At the r²SCAN + T-matrix and Boltzmann transport level, an O interstitial (O_{i}) in B3 aluminum arsenide (neutral defects, 1 × 10²⁰ cm⁻³, 300 K, RTA) (remark: this method missed its lab check; rough, as an atom is too loosely held to be harmonic) shows a frequency up to which the spectral thermal conductivity integrates to 50% of κ_lat of 1.7 THz and a phonon mean free path ℓ at which the normalised accumulated κ is 50% of 270 nm. At the PBEsol (partly with r²SCAN force constants) + T-matrix and Boltzmann transport level, Mg on In's site in bixbyite In2O3 (Ia-3) (C2-symmetric In site, charge +1, no free-carrier scattering, 1e20 defects/cm³, 300 K, relaxation-time approximation) (remark: the same calculation in r2SCAN missed its lab check on dopants that give free carriers; the defect's scattering is probably a little low) shows a frequency up to which the spectral thermal conductivity integrates to 50% of κ_lat of 1.3 THz and a phonon mean free path ℓ at which the normalised accumulated κ is 50% of 120 nm. At the PBEsol (partly with r²SCAN force constants) + T-matrix and Boltzmann transport level, V_O in beta-gallium(III) oxide (O site (CN = 3, two octahedral Ga neighbors), defect charge +2, defect density 1e20 cm^-3, 300 K, single-mode relaxation time approximation, carrier scattering of phonons excluded) (remark: the same calculation in r2SCAN missed its lab check on dopants that give free carriers; the defect's scattering is probably a little low; a lower structure may have been missed; this charge state may not be the stable one) shows a frequency up to which the spectral thermal conductivity integrates to 50% of κ_lat of 1.9 THz and a phonon mean free path ℓ at which the normalised accumulated κ is 50% of 59 nm. According to PBEsol (partly with r²SCAN force constants) + T-matrix and Boltzmann transport, a Se substitutional on N (Se_{N}) in wurtzite gallium(III) nitride (charge state +1, free-carrier scattering neglected, defect concentration 1 × 10²⁰ cm⁻³, T = 300 K, RTA) (remark: the same calculation in r2SCAN missed its lab check on dopants that give free carriers; the defect's scattering is probably a little low) has a frequency up to which the spectral thermal conductivity integrates to 50% of κ_lat of 2.0 THz and a phonon mean free path ℓ at which the normalised accumulated κ is 50% of 650 nm. At the PBEsol (partly with r²SCAN force constants) + T-matrix and Boltzmann transport level, Pt on a lattice site (Pt_{Ge}) in diamond-cubic germanium (Fd-3m) (neutral defects, 1 × 10²⁰ cm⁻³, 300 K, RTA) (remark: the same calculation in r2SCAN missed its lab check; rough, as its electronic state depends on the k-points; the host's gap nearly or wholly closes in this functional; rough, as an atom is too loosely held to be harmonic; the force constants are rough) shows a frequency up to which the spectral thermal conductivity integrates to 50% of κ_lat of 2.4 THz and a phonon mean free path ℓ at which the normalised accumulated κ is 50% of 45 nm. At the HSE06 (partly with r²SCAN force constants) + T-matrix and Boltzmann transport level, Cl on P's site in zinc-blende AlP (F-43m) (charge +2, no free-carrier scattering, 1e20 defects/cm³, 300 K, relaxation-time approximation) (remark: the same calculation in r2SCAN missed its lab check on dopants that give free carriers; the defect's scattering is probably a little low) shows a frequency up to which the spectral thermal conductivity integrates to 50% of κ_lat of 3.4 THz and a phonon mean free path ℓ at which the normalised accumulated κ is 50% of 57 nm. At the r²SCAN + T-matrix and Boltzmann transport level, a Pd substitutional on Ga (Pd_{Ga}) in zinc blende gallium(III) arsenide (F-43m) (charge state -1, free-carrier scattering neglected, defect concentration 1 × 10²⁰ cm⁻³, T = 300 K, RTA) (remark: this method missed its lab check on dopants that give free carriers; the defect's scattering is probably a little low; rough, as its electronic state depends on the k-points; rough, as an atom is too loosely held to be harmonic; sensitive to a small gap between the defect's levels) shows a frequency up to which the spectral thermal conductivity integrates to 50% of κ_lat of 2.1 THz and a phonon mean free path ℓ at which the normalised accumulated κ is 50% of 69 nm. According to HSE06 (partly with r²SCAN force constants) + T-matrix and Boltzmann transport, a Sn substitutional on In (Sn_{In}) in ZnInGaO4 (indium gallium zinc oxide) (R3m) (ordered host, 1×10²⁰ defects per cm³ in charge state +1, at 300 K, within the RTA, excluding free-carrier scattering) (remark: the same calculation in r2SCAN missed its lab check on dopants that give free carriers; the defect's scattering is probably a little low; the real, disordered material conducts heat much less well) has a frequency up to which the spectral thermal conductivity integrates to 50% of κ_lat of 1.8 THz and a phonon mean free path ℓ at which the normalised accumulated κ is 50% of 180 nm.